Computed values

Q: What does DFT (PBEsol) give for tetragonal YSi2TaS8 (I-4m2)?
A: The hole conductivity effective mass (directional harmonic mean) is 0.985 m_0, the G_VRH is 36.86 GPa, the Young's modulus (Voigt–Reuss–Hill average) is 96.81 GPa, the C11 is 144.7 GPa and the C12 is 28.84 GPa.